DFT results

formula	functional	remark	work function φ [eV]
Pt(111) under 1.5% of biaxial tension	RPBE	the program warned about an electronic state	5.5